Relaxed structures from a DFT study of Mo on Si's site at the C core of the basal 30° Shockley partial in SiC (P63mc)

They can include metastable forms and reference structures, such as a clean host or a free molecule. Learned potentials proposed many of the starting structures, and made any amorphous part.

The defect in the dipole's cell (C448MoSi447, charge -2), relaxed in r2SCAN:
896
Lattice="19.1785 -20.1684 -0.681 18.2296 20.1684 0.7312 0 0 12.3107" pbc="T T T"
Si 20.817 -2.199 0.127
C 15.394 -0.336 0.065
C 17.266 -17.957 0.195
Si 20.834 -17.332 0.199
C 20.9 -5.354 0.24
Si 19.106 -4.729 0.226
C 19.057 -2.836 0.151
C 24.434 -2.799 0.182
Si 15.486 -2.22 0.184
Si 26.209 -2.136 0.195
C 15.55 -15.436 0.287
C 20.883 -15.44 0.253
Si 19.112 -14.81 0.263
C 19.139 -12.914 0.293
C 24.495 -12.918 0.318
Si 15.584 -12.29 0.326
Si 20.924 -12.289 0.294
C 15.593 -10.409 0.325
C 20.932 -10.397 0.303
Si 17.37 -9.774 0.303
Si 22.714 -9.761 0.325
C 17.365 -7.884 0.283
C 22.707 -7.859 0.317
Si 15.584 -7.263 0.299
Si 20.919 -7.244 0.283
C 15.568 -5.384 0.27
Si 13.785 -4.757 0.314
Si 24.474 -4.695 0.277
C 13.75 -2.878 0.271
C 13.805 -12.907 0.366
C 10.257 -10.394 0.431
C 26.285 -10.395 0.386
Si 12.037 -9.776 0.378
C 12.035 -7.899 0.36
Si 10.256 -7.283 0.423
Si 26.285 -7.209 0.392
C 10.252 -5.417 0.44
C 26.282 -5.297 0.358
Si 28.07 -9.765 0.451
C 28.066 -7.851 0.477
Si 8.469 -4.803 0.52
Si 29.896 -4.698 0.544
Si 10.225 -2.398 0.506
C 31.674 -5.348 0.598
C 8.453 -2.949 0.583
C 29.94 -2.8 0.604
C 3.221 -2.842 0.675
Si 5.006 -2.216 0.664
Si 31.754 -2.191 0.692
C 10.115 -0.629 0.712
C 5.075 -0.321 0.757
C 31.878 -0.297 0.839
Si 3.329 0.314 0.78
Si 8.589 0.278 0.778
Si 35.42 0.321 0.842
Si 30.141 0.344 0.912
C 3.42 2.206 0.878
Si 7.036 2.807 0.949
C 8.816 2.155 1.001
C 30.2 2.242 1.026
Si 33.738 2.845 0.964
C 7.073 4.704 1.002
Si 5.297 5.346 0.97
Si 7.108 7.867 1.044
Si 28.478 2.971 1.142
Si 10.693 5.297 1.119
Si 32.016 5.373 1.071
C 10.687 7.222 1.125
C 28.489 4.826 1.164
Si 26.708 5.42 1.241
C 26.707 7.296 1.234
Si 12.47 7.852 1.204
Si 28.487 7.904 1.175
C 12.464 9.759 1.214
Si 24.926 10.4 1.232
C 24.93 12.279 1.23
Si 12.473 12.924 1.248
C 24.998 2.253 1.313
Si 12.492 2.741 1.291
C 12.491 4.687 1.252
C 17.863 4.725 1.348
C 23.181 4.753 1.319
Si 16.068 5.343 1.315
Si 21.401 5.372 1.338
C 16.05 7.245 1.277
C 21.383 7.264 1.307
Si 17.823 7.873 1.3
Si 23.152 7.897 1.285
C 17.817 9.765 1.291
C 23.149 9.776 1.269
Si 14.247 10.389 1.26
Si 19.595 10.399 1.294
C 14.253 12.293 1.283
C 19.604 12.293 1.304
Si 17.828 12.915 1.311
Si 23.161 12.912 1.276
C 17.853 14.805 1.344
C 23.176 14.793 1.31
Si 16.082 15.439 1.342
Si 21.414 15.434 1.345
Si 25.073 0.353 1.434
C 14.325 2.177 1.394
C 19.705 2.215 1.419
Si 17.908 2.832 1.413
Si 23.221 2.865 1.368
C 16.132 17.334 1.404
Si 17.923 17.965 1.423
C 23.345 -0.297 1.521
Si 19.804 0.319 1.525
C 17.999 19.86 1.501
C 18.063 -0.324 1.56
Si 14.414 0.275 1.574
C 19.926 -17.958 1.724
Si 18.164 -17.329 1.742
C 16.401 -2.853 1.723
C 21.734 -2.823 1.689
Si 18.149 -2.211 1.677
Si 23.501 -2.181 1.685
C 12.716 -0.397 1.715
C 18.212 -15.44 1.796
Si 16.445 -14.807 1.826
Si 21.787 -14.811 1.802
C 21.814 -12.912 1.832
Si 18.251 -12.291 1.836
C 18.261 -10.404 1.841
Si 20.039 -9.768 1.839
C 14.703 -7.896 1.848
C 20.033 -7.873 1.824
Si 18.249 -7.254 1.816
C 18.23 -5.369 1.777
C 23.584 -5.333 1.818
Si 16.443 -4.741 1.789
Si 21.783 -4.717 1.772
C 27.208 -2.719 1.815
Si 12.846 -2.239 1.819
C 16.47 -12.915 1.857
Si 12.923 -12.277 1.916
Si 23.604 -12.291 1.854
C 12.929 -10.404 1.909
C 23.608 -10.392 1.871
Si 14.706 -9.778 1.869
Si 25.393 -9.757 1.915
C 25.388 -7.844 1.921
Si 12.923 -7.281 1.887
Si 23.598 -7.229 1.861
C 12.915 -5.414 1.873
Si 27.192 -4.653 1.903
Si 9.364 -9.776 1.979
C 9.362 -7.905 1.969
Si 7.588 -7.282 2.035
Si 28.966 -7.222 2.034
Si 11.138 -4.805 1.98
C 11.115 -2.944 2.028
C 7.591 -5.417 2.067
C 28.976 -5.315 2.051
Si 5.837 -4.75 2.121
Si 29.052 -2.159 2.144
Si 32.582 -4.722 2.161
C 5.858 -2.861 2.187
C 32.632 -2.824 2.23
Si 2.35 -2.206 2.225
Si 7.639 -2.249 2.153
Si 34.432 -2.201 2.27
C 7.691 -0.352 2.294
C 2.416 -0.311 2.301
Si 0.666 0.32 2.321
Si 5.963 0.3 2.325
Si 27.635 0.55 2.347
C 34.518 -0.306 2.369
Si 32.761 0.329 2.404
Si 4.332 2.829 2.438
C 29.274 -0.293 2.456
C 6.099 2.191 2.456
C 32.842 2.219 2.498
C 4.383 4.723 2.493
Si 9.779 2.727 2.612
Si 31.091 2.861 2.567
C 9.786 4.655 2.629
C 31.123 4.748 2.616
Si 7.999 5.312 2.562
C 8.005 7.229 2.587
C 27.619 2.369 2.705
Si 29.368 5.418 2.695
C 29.375 7.293 2.706
Si 9.793 7.851 2.652
C 9.785 9.761 2.679
Si 11.569 10.394 2.744
Si 25.85 2.918 2.823
C 25.826 4.79 2.797
Si 13.384 5.324 2.781
Si 24.051 5.397 2.843
C 13.375 7.236 2.757
C 18.72 7.255 2.845
C 24.041 7.281 2.821
Si 15.15 7.863 2.805
Si 20.49 7.883 2.844
Si 25.816 7.903 2.779
C 15.144 9.761 2.804
C 20.485 9.77 2.831
C 25.814 9.775 2.763
Si 16.924 10.393 2.828
Si 22.262 10.403 2.813
C 11.569 12.304 2.772
C 16.932 12.292 2.845
C 22.268 12.291 2.818
Si 15.153 12.915 2.832
Si 20.497 12.916 2.844
C 11.597 2.127 2.859
C 22.357 2.23 2.925
Si 15.221 2.811 2.919
Si 20.573 2.846 2.944
C 15.186 4.71 2.853
C 20.526 4.736 2.887
Si 18.74 5.358 2.88
C 15.178 14.809 2.865
C 20.517 14.802 2.877
Si 18.751 15.437 2.893
C 26.055 -0.246 2.988
Si 22.446 0.335 3.04
C 17.035 2.203 2.959
C 18.794 17.331 2.952
C 15.423 -0.343 3.113
C 20.705 -0.312 3.083
Si 17.149 0.304 3.075
C 19.058 -2.837 3.231
Si 20.816 -2.199 3.206
Si 11.802 0.225 3.219
C 17.266 -17.957 3.272
Si 20.83 -17.33 3.278
C 20.881 -15.439 3.331
Si 19.11 -14.809 3.341
C 15.575 -5.39 3.346
C 20.9 -5.355 3.319
Si 19.107 -4.73 3.304
C 13.766 -2.898 3.341
C 24.451 -2.786 3.259
Si 15.498 -2.225 3.252
Si 26.236 -2.117 3.279
C 15.55 -15.436 3.365
C 13.805 -12.907 3.444
C 19.138 -12.914 3.371
C 24.497 -12.919 3.394
Si 15.585 -12.291 3.404
Si 20.924 -12.289 3.372
C 15.594 -10.411 3.402
C 20.931 -10.398 3.382
Si 17.371 -9.775 3.38
Si 22.714 -9.762 3.403
C 12.035 -7.906 3.438
C 17.368 -7.886 3.361
C 22.707 -7.861 3.395
Si 15.588 -7.268 3.376
Si 20.919 -7.244 3.361
C 26.284 -5.297 3.434
Si 13.794 -4.771 3.389
Si 24.48 -4.689 3.354
C 10.255 -10.395 3.51
C 26.287 -10.399 3.463
Si 12.037 -9.78 3.456
Si 28.071 -9.766 3.528
Si 10.251 -7.3 3.5
Si 26.286 -7.21 3.469
C 10.246 -5.444 3.516
C 28.067 -7.851 3.554
Si 8.48 -4.794 3.599
Si 29.894 -4.699 3.626
Si 10.242 -2.334 3.612
C 31.673 -5.348 3.676
C 8.473 -2.923 3.665
C 29.936 -2.802 3.694
Si 4.99 -2.217 3.741
C 3.211 -2.845 3.752
Si 31.749 -2.187 3.776
C 5.04 -0.323 3.832
C 31.859 -0.293 3.936
Si 3.307 0.316 3.856
Si 8.579 0.255 3.871
Si 35.421 0.321 3.919
Si 30.102 0.352 4.007
C 3.413 2.207 3.957
Si 7.032 2.802 4.027
Si 33.738 2.846 4.041
Si 5.298 5.344 4.047
C 10.214 -0.518 4.138
C 8.806 2.139 4.085
C 30.203 2.24 4.111
C 7.077 4.7 4.079
Si 32.017 5.373 4.149
Si 7.111 7.861 4.12
Si 28.473 2.927 4.229
C 28.484 4.801 4.246
Si 10.698 5.296 4.191
C 10.69 7.218 4.2
C 12.501 4.689 4.315
Si 26.71 5.414 4.319
C 26.707 7.292 4.312
Si 12.473 7.853 4.278
Si 28.485 7.905 4.254
C 12.464 9.759 4.291
C 23.148 9.775 4.347
Si 14.248 10.389 4.337
Si 24.925 10.398 4.312
C 24.927 12.276 4.312
Si 12.472 12.924 4.326
C 24.998 2.262 4.388
Si 12.528 2.785 4.383
Si 23.222 2.866 4.443
C 17.864 4.724 4.425
C 23.18 4.753 4.396
Si 16.07 5.343 4.39
Si 21.4 5.372 4.415
C 16.052 7.245 4.354
C 21.382 7.264 4.385
Si 17.824 7.873 4.377
Si 23.151 7.896 4.362
C 17.818 9.765 4.369
Si 19.596 10.398 4.371
C 14.253 12.293 4.36
C 19.604 12.292 4.382
Si 17.828 12.915 4.389
Si 23.159 12.909 4.355
C 17.853 14.805 4.422
C 23.172 14.79 4.388
Si 16.082 15.438 4.42
Si 21.41 15.432 4.423
Si 25.113 0.37 4.495
C 14.355 2.186 4.47
C 19.706 2.215 4.497
Si 17.911 2.831 4.488
C 16.132 17.334 4.481
Si 17.922 17.964 4.501
C 18.059 -0.322 4.64
C 23.366 -0.288 4.582
Si 14.534 0.284 4.627
Si 19.802 0.319 4.604
C 17.998 19.86 4.58
C 12.848 -0.381 4.718
C 19.925 -17.958 4.804
Si 18.163 -17.329 4.821
Si 21.786 -4.716 4.849
C 16.4 -2.852 4.803
C 21.738 -2.82 4.765
Si 18.15 -2.21 4.756
Si 23.506 -2.173 4.758
C 18.211 -15.44 4.875
Si 16.444 -14.807 4.905
Si 21.788 -14.811 4.88
C 16.469 -12.915 4.935
C 21.815 -12.912 4.909
Si 18.251 -12.291 4.915
Si 23.606 -12.293 4.932
C 18.26 -10.405 4.919
C 23.609 -10.394 4.948
Si 14.708 -9.781 4.947
Si 20.039 -9.768 4.917
C 14.709 -7.902 4.925
C 20.033 -7.874 4.902
Si 18.249 -7.254 4.894
Si 23.599 -7.229 4.937
C 12.932 -5.434 4.948
C 18.23 -5.369 4.856
C 23.585 -5.333 4.892
Si 16.443 -4.741 4.868
C 27.199 -2.729 4.896
Si 12.883 -2.267 4.872
Si 12.923 -12.277 4.994
C 12.929 -10.404 4.988
Si 25.394 -9.758 4.992
C 25.389 -7.844 4.997
Si 12.931 -7.293 4.964
Si 11.158 -4.843 5.032
Si 27.189 -4.656 4.981
C 11.174 -3.018 5.041
Si 9.364 -9.775 5.061
C 9.362 -7.903 5.053
Si 7.589 -7.277 5.113
Si 28.965 -7.224 5.112
C 7.591 -5.407 5.141
C 28.974 -5.319 5.13
Si 5.832 -4.752 5.197
Si 32.584 -4.723 5.238
Si 7.61 -2.247 5.222
Si 29.023 -2.147 5.223
C 5.843 -2.868 5.259
C 32.637 -2.827 5.306
Si 2.349 -2.207 5.306
Si 34.434 -2.201 5.347
C 7.61 -0.358 5.333
C 2.416 -0.312 5.386
C 34.525 -0.306 5.445
Si 0.664 0.319 5.403
Si 5.924 0.303 5.391
C 29.162 -0.262 5.517
Si 32.773 0.331 5.474
C 6.094 2.191 5.532
Si 4.33 2.832 5.516
C 32.846 2.22 5.576
Si 31.095 2.863 5.642
C 4.383 4.723 5.57
Si 8.004 5.308 5.638
Si 9.8 2.731 5.679
C 9.795 4.655 5.7
C 31.125 4.75 5.693
C 8.007 7.226 5.664
Si 9.794 7.85 5.729
C 27.59 2.373 5.778
Si 29.37 5.42 5.765
C 13.374 7.235 5.831
C 29.376 7.294 5.781
C 9.786 9.76 5.756
C 25.814 9.775 5.842
Si 11.569 10.394 5.821
C 11.569 12.304 5.849
C 10.248 -0.517 5.908
C 11.642 2.155 5.92
Si 25.835 2.929 5.898
C 15.19 4.714 5.931
C 25.82 4.797 5.877
Si 13.39 5.326 5.86
Si 24.048 5.4 5.921
C 18.72 7.255 5.923
C 24.04 7.283 5.899
Si 15.152 7.863 5.882
Si 20.491 7.883 5.922
Si 25.815 7.903 5.857
C 15.144 9.76 5.882
C 20.485 9.77 5.909
Si 16.924 10.393 5.906
Si 22.262 10.403 5.891
C 16.932 12.291 5.922
C 22.268 12.291 5.897
Si 15.153 12.915 5.909
Si 20.496 12.916 5.923
C 15.179 14.808 5.942
C 25.949 -0.284 6.045
C 17.041 2.205 6.04
C 22.361 2.23 6.003
Si 15.234 2.818 6.004
Si 20.575 2.846 6.022
C 20.527 4.736 5.965
Si 18.741 5.358 5.958
C 20.517 14.802 5.957
Si 18.751 15.437 5.972
C 18.793 17.331 6.031
Si 22.459 0.336 6.109
Si 27.59 0.554 6.142
C 15.422 -0.336 6.207
C 20.715 -0.311 6.158
Si 11.886 0.259 6.154
Si 17.156 0.308 6.163
C 19.06 -2.836 6.308
C 24.434 -2.799 6.338
Si 15.501 -2.223 6.334
Si 20.82 -2.199 6.283
C 17.265 -17.957 6.351
Si 20.832 -17.331 6.355
C 15.549 -15.436 6.444
C 20.882 -15.44 6.408
Si 19.111 -14.809 6.418
C 19.139 -12.914 6.449
Si 20.925 -12.29 6.449
C 17.366 -7.884 6.44
Si 20.92 -7.244 6.439
C 15.571 -5.385 6.424
C 20.901 -5.354 6.396
Si 19.108 -4.729 6.382
Si 24.474 -4.695 6.432
C 13.761 -2.878 6.418
Si 26.209 -2.136 6.351
C 13.804 -12.907 6.523
C 24.5 -12.924 6.472
Si 15.584 -12.29 6.483
C 15.594 -10.409 6.483
C 20.932 -10.398 6.459
C 26.287 -10.399 6.54
Si 12.036 -9.778 6.535
Si 17.37 -9.774 6.459
Si 22.714 -9.762 6.48
C 12.033 -7.902 6.515
C 22.708 -7.86 6.473
Si 15.585 -7.264 6.454
Si 26.285 -7.21 6.547
C 26.282 -5.297 6.513
Si 13.789 -4.762 6.465
Si 10.266 -2.316 6.512
C 10.256 -10.396 6.589
Si 28.071 -9.766 6.606
C 28.066 -7.851 6.632
Si 10.254 -7.286 6.581
C 10.252 -5.422 6.59
Si 8.486 -4.778 6.667
Si 29.896 -4.698 6.699
C 8.493 -2.904 6.713
C 31.674 -5.348 6.753
C 3.217 -2.844 6.832
C 29.94 -2.8 6.76
Si 5 -2.217 6.822
Si 31.754 -2.191 6.847
Si 8.674 0.241 6.786
C 5.054 -0.324 6.919
Si 3.317 0.314 6.943
C 31.879 -0.297 6.995
Si 35.418 0.321 7
C 3.417 2.206 7.035
Si 30.141 0.344 7.067
C 8.847 2.117 7.142
Si 7.054 2.785 7.098
Si 33.737 2.845 7.12
Si 5.304 5.338 7.124
C 30.2 2.242 7.182
C 7.088 4.689 7.154
Si 32.016 5.373 7.227
Si 7.112 7.861 7.198
Si 28.478 2.971 7.298
C 28.489 4.826 7.32
Si 10.698 5.298 7.273
C 10.689 7.219 7.277
Si 28.486 7.903 7.332
C 12.502 4.698 7.391
Si 26.708 5.42 7.396
C 16.051 7.246 7.432
C 26.707 7.295 7.39
Si 12.472 7.854 7.355
Si 23.151 7.897 7.44
C 12.464 9.759 7.368
C 17.817 9.765 7.447
C 23.149 9.776 7.425
Si 14.248 10.39 7.415
Si 19.595 10.399 7.449
Si 24.926 10.401 7.39
C 14.253 12.293 7.438
C 24.929 12.281 7.39
Si 12.472 12.924 7.403
Si 23.16 12.912 7.434
C 14.353 2.192 7.547
C 24.998 2.253 7.469
Si 12.532 2.796 7.467
Si 23.221 2.865 7.524
C 17.864 4.725 7.504
C 23.181 4.753 7.475
Si 16.071 5.345 7.471
Si 21.4 5.372 7.494
C 21.383 7.264 7.463
Si 17.825 7.874 7.455
C 19.603 12.292 7.46
Si 17.828 12.915 7.467
C 17.852 14.805 7.501
C 23.175 14.792 7.468
Si 16.082 15.438 7.498
Si 21.413 15.433 7.502
Si 25.073 0.353 7.59
C 19.708 2.216 7.575
Si 17.912 2.833 7.57
C 16.131 17.334 7.56
Si 17.922 17.964 7.581
C 12.735 -0.352 7.748
C 18.068 -0.322 7.716
C 23.345 -0.297 7.678
Si 14.483 0.294 7.709
Si 19.808 0.32 7.681
C 17.996 19.859 7.662
C 21.734 -2.822 7.846
Si 18.152 -2.21 7.833
Si 23.502 -2.18 7.841
C 19.927 -17.959 7.881
Si 18.165 -17.33 7.898
C 18.231 -5.368 7.933
Si 16.443 -4.741 7.945
Si 21.783 -4.717 7.928
C 16.402 -2.851 7.879
Si 12.849 -2.234 7.944
C 18.212 -15.44 7.952
Si 16.445 -14.807 7.982
Si 21.792 -14.815 7.956
C 16.47 -12.915 8.013
C 21.816 -12.914 7.986
Si 18.251 -12.291 7.992
Si 23.606 -12.293 8.008
C 18.261 -10.404 7.997
C 23.609 -10.394 8.025
Si 14.703 -9.774 8.024
Si 20.039 -9.768 7.995
C 14.698 -7.889 8.003
C 20.033 -7.873 7.98
Si 12.916 -7.27 8.039
Si 18.249 -7.254 7.971
Si 23.598 -7.229 8.016
C 12.903 -5.397 8.02
C 23.584 -5.333 7.973
C 27.208 -2.719 7.971
Si 12.923 -12.276 8.073
C 12.928 -10.402 8.066
Si 9.365 -9.771 8.138
Si 25.394 -9.757 8.069
C 9.364 -7.896 8.129
C 25.388 -7.844 8.075
Si 11.129 -4.753 8.104
Si 27.192 -4.653 8.059
C 11.097 -2.856 8.106
Si 7.593 -7.267 8.189
Si 28.966 -7.223 8.189
C 7.603 -5.394 8.218
C 28.976 -5.315 8.207
Si 5.844 -4.743 8.273
Si 32.582 -4.722 8.317
C 5.876 -2.856 8.334
Si 7.668 -2.237 8.295
Si 29.052 -2.159 8.3
C 32.631 -2.824 8.385
Si 2.353 -2.206 8.383
Si 34.431 -2.201 8.426
C 7.778 -0.355 8.371
Si 6.018 0.291 8.444
C 2.42 -0.312 8.465
C 34.517 -0.306 8.526
Si 0.668 0.319 8.482
Si 27.635 0.55 8.502
C 29.273 -0.293 8.611
Si 32.761 0.329 8.561
C 6.115 2.183 8.603
Si 4.344 2.822 8.589
C 4.389 4.717 8.646
C 32.842 2.219 8.654
Si 31.091 2.861 8.723
Si 8.003 5.309 8.718
C 8.006 7.228 8.742
Si 9.797 2.723 8.761
C 9.792 4.655 8.777
C 31.123 4.748 8.772
Si 9.792 7.852 8.808
C 9.786 9.762 8.833
C 27.619 2.369 8.861
Si 13.39 5.337 8.94
Si 29.368 5.418 8.851
C 13.374 7.241 8.907
C 29.376 7.293 8.862
Si 25.816 7.904 8.935
C 25.816 9.777 8.919
Si 11.569 10.393 8.899
C 11.569 12.304 8.927
C 11.632 2.166 8.983
Si 25.85 2.918 8.979
C 15.187 4.715 9.009
C 20.525 4.736 9.044
C 25.826 4.79 8.953
Si 18.739 5.358 9.038
Si 24.052 5.397 8.999
C 18.719 7.255 9.001
C 24.042 7.282 8.977
Si 15.152 7.866 8.96
Si 20.49 7.884 9
C 15.144 9.762 8.96
C 20.485 9.77 8.987
Si 16.924 10.394 8.984
Si 22.261 10.404 8.969
C 16.932 12.292 9
C 22.268 12.291 8.975
Si 15.153 12.915 8.987
Si 20.497 12.916 9.001
C 15.178 14.809 9.02
C 20.518 14.803 9.035
Si 18.752 15.437 9.05
C 26.055 -0.246 9.144
C 17.037 2.205 9.118
C 22.356 2.23 9.082
Si 15.227 2.817 9.089
Si 20.573 2.846 9.101
C 18.796 17.331 9.109
C 20.703 -0.311 9.241
Si 17.15 0.307 9.23
Si 22.445 0.335 9.197
C 15.416 -0.335 9.263
Si 11.836 0.272 9.273
C 17.266 -17.957 9.428
Si 20.838 -17.334 9.432
C 19.055 -2.835 9.388
C 24.451 -2.786 9.414
Si 15.49 -2.224 9.404
Si 20.815 -2.199 9.363
Si 26.236 -2.117 9.434
C 15.55 -15.436 9.52
C 20.885 -15.442 9.485
Si 19.113 -14.81 9.495
C 19.14 -12.915 9.526
C 24.495 -12.918 9.549
Si 20.925 -12.29 9.526
C 20.932 -10.398 9.537
Si 17.37 -9.774 9.536
C 17.365 -7.884 9.516
Si 15.585 -7.264 9.531
Si 20.919 -7.244 9.517
C 15.57 -5.387 9.5
C 20.899 -5.354 9.474
Si 13.788 -4.765 9.533
Si 19.105 -4.729 9.461
Si 24.48 -4.688 9.509
C 13.754 -2.896 9.472
C 13.806 -12.907 9.6
Si 15.585 -12.289 9.559
C 15.593 -10.407 9.558
C 26.286 -10.396 9.616
Si 12.036 -9.772 9.611
Si 22.714 -9.762 9.557
C 12.034 -7.894 9.593
C 22.707 -7.861 9.55
Si 26.286 -7.21 9.623
C 26.284 -5.297 9.589
C 10.257 -10.392 9.666
Si 28.071 -9.765 9.683
C 28.067 -7.851 9.709
Si 10.257 -7.272 9.652
C 10.258 -5.401 9.662
Si 10.265 -2.231 9.732
C 31.673 -5.349 9.831
Si 8.492 -4.761 9.753
Si 29.894 -4.699 9.782
C 8.501 -2.886 9.816
C 29.936 -2.802 9.85
C 3.226 -2.841 9.905
Si 5.014 -2.215 9.893
Si 31.748 -2.187 9.932
C 10.311 -0.413 9.893
C 5.095 -0.322 9.974
Si 3.341 0.313 10.007
Si 8.677 0.277 9.987
C 31.858 -0.293 10.091
Si 35.422 0.321 10.076
C 3.426 2.204 10.109
Si 30.101 0.352 10.162
C 8.81 2.161 10.225
Si 7.043 2.805 10.175
Si 33.738 2.845 10.196
C 7.076 4.705 10.233
Si 5.3 5.345 10.201
C 30.203 2.24 10.266
Si 32.017 5.374 10.304
Si 7.108 7.866 10.274
Si 28.473 2.928 10.385
C 28.484 4.802 10.401
Si 10.689 5.303 10.354
C 10.686 7.224 10.355
Si 12.47 7.852 10.436
Si 28.486 7.907 10.409
C 12.464 9.758 10.447
C 24.998 2.262 10.543
Si 12.505 2.821 10.538
C 12.499 4.717 10.465
Si 26.71 5.415 10.474
C 16.049 7.246 10.511
C 21.383 7.265 10.54
C 26.708 7.294 10.467
Si 17.823 7.873 10.534
Si 23.152 7.897 10.517
C 17.817 9.765 10.525
C 23.149 9.776 10.502
Si 14.247 10.389 10.493
Si 19.595 10.399 10.527
Si 24.926 10.402 10.464
C 14.253 12.293 10.516
C 19.603 12.293 10.538
C 24.929 12.281 10.462
Si 12.472 12.923 10.481
Si 17.828 12.915 10.545
Si 23.161 12.914 10.509
C 23.178 14.795 10.542
C 14.339 2.19 10.626
Si 23.222 2.866 10.599
C 17.861 4.724 10.583
C 23.181 4.754 10.552
Si 16.066 5.343 10.551
Si 21.401 5.372 10.571
C 17.853 14.805 10.578
Si 16.083 15.438 10.575
Si 21.416 15.435 10.577
C 16.132 17.334 10.637
C 12.871 -0.444 10.741
C 23.365 -0.288 10.738
Si 25.112 0.37 10.651
C 19.703 2.215 10.655
Si 17.906 2.831 10.65
Si 17.924 17.964 10.657
C 17.999 19.859 10.737
C 18.046 -0.322 10.799
Si 14.514 0.285 10.798
Si 19.794 0.319 10.762
C 21.738 -2.82 10.92
Si 18.141 -2.209 10.912
Si 23.506 -2.173 10.913
C 19.93 -17.959 10.957
Si 18.166 -17.33 10.975
C 18.213 -15.441 11.029
Si 21.789 -14.813 11.034
Si 18.247 -7.253 11.049
C 18.226 -5.367 11.011
C 23.585 -5.333 11.047
Si 16.437 -4.739 11.023
Si 21.785 -4.716 11.005
C 16.389 -2.848 10.958
Si 12.879 -2.264 11.026
Si 16.445 -14.807 11.059
C 16.47 -12.915 11.09
C 21.815 -12.913 11.064
Si 12.923 -12.275 11.148
Si 18.251 -12.291 11.07
Si 23.605 -12.291 11.087
C 12.928 -10.401 11.142
C 18.26 -10.404 11.074
C 23.609 -10.392 11.103
Si 14.705 -9.776 11.102
Si 20.039 -9.768 11.072
Si 25.394 -9.757 11.147
C 14.703 -7.894 11.081
C 20.032 -7.873 11.057
Si 12.924 -7.276 11.12
Si 23.599 -7.229 11.092
C 12.92 -5.408 11.102
Si 27.189 -4.656 11.137
C 27.199 -2.729 11.052
Si 9.366 -9.768 11.213
C 9.367 -7.892 11.202
C 25.389 -7.843 11.153
Si 11.146 -4.792 11.193
C 11.136 -2.933 11.226
Si 7.591 -7.274 11.261
Si 28.965 -7.224 11.267
C 7.596 -5.406 11.287
C 28.974 -5.319 11.285
Si 5.84 -4.745 11.351
Si 32.584 -4.723 11.393
C 5.864 -2.859 11.414
Si 7.645 -2.235 11.384
Si 29.022 -2.147 11.379
C 32.637 -2.827 11.461
Si 2.358 -2.206 11.458
Si 34.434 -2.201 11.502
C 2.433 -0.311 11.534
C 7.706 -0.344 11.497
Si 5.984 0.3 11.54
C 34.525 -0.306 11.6
Si 0.675 0.318 11.555
Si 32.773 0.33 11.629
C 29.161 -0.262 11.672
C 6.106 2.193 11.684
C 32.846 2.22 11.731
Si 4.339 2.829 11.67
C 4.385 4.723 11.725
Si 9.77 2.764 11.815
Si 31.095 2.863 11.797
C 31.125 4.75 11.848
Si 7.991 5.329 11.797
C 7.997 7.241 11.82
C 27.59 2.373 11.934
C 9.765 4.691 11.862
Si 29.37 5.42 11.92
C 29.376 7.295 11.935
Si 9.79 7.852 11.887
C 9.785 9.763 11.912
C 11.57 2.286 12.039
C 25.82 4.798 12.032
Si 13.38 5.321 12.03
C 13.371 7.234 11.991
Si 15.148 7.862 12.039
Si 25.816 7.905 12.011
C 15.143 9.76 12.038
C 25.816 9.778 11.995
Si 11.569 10.394 11.977
Si 22.262 10.404 12.046
C 11.569 12.304 12.005
Mo 11.479 0.187 12.115
Si 25.836 2.929 12.054
C 15.183 4.711 12.09
C 20.527 4.736 12.12
Si 18.74 5.358 12.114
Si 24.048 5.401 12.076
C 18.72 7.255 12.078
C 24.041 7.284 12.054
Si 20.491 7.884 12.077
C 20.486 9.771 12.064
Si 16.924 10.393 12.061
C 16.932 12.291 12.078
C 22.269 12.292 12.051
Si 15.153 12.915 12.065
Si 20.497 12.917 12.077
C 15.179 14.808 12.098
C 20.519 14.804 12.111
Si 18.753 15.438 12.126
C 25.949 -0.284 12.2
C 17.028 2.205 12.198
C 22.36 2.23 12.158
Si 15.211 2.811 12.166
Si 20.574 2.846 12.178
C 18.798 17.332 12.185
C 20.711 -0.312 12.313
Si 17.133 0.307 12.327
Si 22.456 0.335 12.264
Si 27.589 0.554 12.297
